Computed values

crystal  system  method  remark  ionisation energy (mean of both faces) [eV]  electron affinity (mean of both faces) [eV]  theoretical band gap (counting any surface states) [eV]
unsupported (001) nanosheet comprising 6 cationic layers of m-HfO<sub>2</sub> (P21/c)  +1.5% in-plane biaxial strain, unpassivated  HSE06 on r2SCAN+rVV10 geometries  not checked against measurements; the k-mesh can miss a band edge  7.96  2.74  5.22